Computed values

With LDA, we obtain for Zr2SiGeO8 (I-4) (remark: doubtful: it includes the strain energy of another functional's geometry) a formation energy referenced to the I41/a phases of ZrGeO4 and ZrSiO4 of 5.154 meV per atom.